Simulation summary

1. (010)-oriented NiCuAl surface (No. 44), 6.6 Å film: DFT (PBE) surface energy 1.82 J/m2
2. (100)-oriented AuCu surface (No. 59), 4.2 Å film: EAM (force field) surface energy 1.73 J/m2
3. (10-10)-oriented IrCo3Ru2 surface (No. 164), 9.1 Å film: PET-OMat-S (machine-learned potential) surface energy 2.39 J/m2
4. (110)-oriented indium antimonide-I surface, 11.7 Å film: r2SCAN+rVV10 (remark: doubtful: it includes the strain energy of another functional's geometry) surface energy 0.54 J/m2
5. yttrium orthoaluminate (YAlO3) (No. 167), (11-20) face, 7.9 Å film: PET-OMAD-S (machine-learned potential) surface energy 1.38 J/m2
6. (100)-oriented PbCdSe2 surface (No. 31), 4.0 Å film: r2SCAN meta-GGA (remark: doubtful: it includes the strain energy of another functional's geometry) surface energy 0.22 J/m2
7. (10-10)-oriented Fe2P-type Pt2Ge surface (No. 189), 17.7 Å film: r2SCAN meta-GGA (remark: doubtful: it includes the strain energy of another functional's geometry) surface energy 1.45 J/m2
8. PbCdTe2 (R-3m), (11-20) surface, 6.6 Å film: DFT (PBE) (remark: doubtful: it includes the strain energy of another functional's geometry) surface energy 0.31 J/m2
9. (110)-oriented alpha-iron surface, 9.9 Å film: RPBE (remark: doubtful: it includes the strain energy of another functional's geometry) surface energy 2.20 J/m2; vs experimental value: Fe (Im-3m): mean surface energy 2.1 J/m² (generally measured just below the melting point)
10. (110)-oriented CsCl-type rhodium aluminide surface, 4.2 Å film: optB86b-vdW (remark: doubtful: it includes the strain energy of another functional's geometry) surface energy 2.28 J/m2
11. NiCu2 (Immm), (010) surface, 3.5 Å film: PET-OMat-S (machine-learned potential) surface energy 1.86 J/m2
12. (010)-oriented TiWAl6 surface (No. 12), 5.7 Å film: EAM (force field) surface energy 1.05 J/m2
13. (10-10)-oriented hexagonal iron germanide surface, 5.7 Å film: PET-OMat-S (machine-learned potential) surface energy 1.48 J/m2
14. altaite (lead telluride), (110) face, 6.9 Å film: vdW-DF2 (remark: doubtful: it includes the strain energy of another functional's geometry) surface energy 0.43 J/m2
15. (001)-oriented Zr2Ag surface (No. 139), 11.9 Å film: EAM (force field) surface energy 1.96 J/m2
16. (11-20)-oriented PdNiSeTe surface (No. 156), 7.9 Å film: DFT (PBE) surface energy 0.40 J/m2